Simulation summary

Crystal; Case; Method; Remark; Result
SnO2 (space group P42/mnm) with 2.08% of the Sn atoms replaced by As (5.7×10²⁰ cm⁻³); neutral dopants in a periodic supercell, undoped r2SCAN lattice parameters, without SOC; r2SCAN meta-GGA; the same calculation in HSE06 missed its lab check; "m*_opt ∥ c (undoped host, rigid bands, same n) 0.303 m₀; optical mass tensor component normal to c for undoped host bands rigidly filled to the same electron density 0.369 m₀"
Cl-doped α-Ga2O3 (R-3c) with 2.08% of the O sites substituted (1.3×10²¹ cm⁻³); neutral dopants in a periodic supercell, undoped r2SCAN lattice parameters, without SOC; r2SCAN meta-GGA; the same calculation in HSE06 missed its lab check; "m*_opt ∥ c (undoped host, rigid bands, same n) 0.454 m₀; optical mass tensor component normal to c for undoped host bands rigidly filled to the same electron density 0.431 m₀"
magnesium-doped GaAlAs2 (P-4m2) with [Mg_Al] = 1.4×10²¹ cm⁻³ (12.5% of that sublattice); ordered alloy phase, periodic dopants in the neutral charge state, undoped r2SCAN lattice vectors, spin-orbit effects omitted; LAK on r2SCAN geometries; the same calculation in HSE06 missed its lab check; "rigid-band optical effective mass of the undoped host along the c axis at the same hole density 0.527 m₀; optical effective mass in the plane normal to c of the pure host with the Fermi level rigidly shifted to give the same hole density 0.525 m₀"